Computed values

r2SCAN meta-GGA predicts that V-doped Si (Fd-3m, 3.9×10²⁰ cm⁻³, 0.781 at.% substitutional V) (neutral dopants in a periodic supercell, lattice constants fixed at the undoped r2SCAN values, -43m site symmetry) (remark: not checked against measurements) has a mean nearest-neighbor distance of V of 2.446 Å, a displacement of V from the lattice site of 0.00 Å, a magnetic moment per dopant of 2.73 μB and a mean nearest-neighbor distance of the replaced atom in the undoped host of 2.357 Å.